Computed values

r²SCAN run on Na4Al2Sc2Te3Se5 (space group Cm) finished: electron effective mass m* = 0.37 mₑ
PBEsol run on ordered Ir₂Mg₀.₅Zn₀.₅Al (space group I4/mmm, no. 139) finished: heat of formation = -0.61 eV/atom
r²SCAN run on GaAl₂Sb₃ (space group P2, no. 3), neutral Ga monovacancy (V_Ga), 24-atom supercell, elemental reference states finished: E_form = 2.76 eV
r²SCAN run on tungsten digermanide (space group P6₂22, no. 180) finished: D(E) averaged from about 0.4 eV below to about 0.4 eV above EF = 0.276 states/eV per atom, Voigt–Reuss–Hill shear modulus = 108.6 GPa, E_Hill = 273.5 GPa, elastic stiffness constant C11 = 317.6 GPa, elastic stiffness constant C12 = 84.18 GPa, elastic stiffness constant C13 = 135.7 GPa
r²SCAN run on MoPd₅ (space group Cmmm, no. 65) finished: D(E) averaged from about 0.4 eV below to about 0.4 eV above EF = 0.875 states/eV per atom
MACE-MPA-0 (machine-learned potential) run on NbWMo₁₄ (space group P4/mmm, no. 123), neutral Nb antisite on the Mo site (Nb_Mo) (site 2 of 5), 32-atom supercell, elemental reference states finished: E_form = -0.35 eV
LDA run on ordered PbS₀.₇₅Se₀.₂₅ (space group R3̄m, no. 166), neutral S monovacancy (V_S) (site 2 of 2), calculated in a cell of 32 atoms finished: total spin moment ms of the cell = 0.000 Bohr magnetons, largest local magnetic moment (spin contribution) = 0.000 Bohr magnetons
LDA run on ordered CaS₀.₈Se₀.₂ (110) surface (space group C2/m, no. 12), d_slab = 7.6 Å finished: IP = 4.81 eV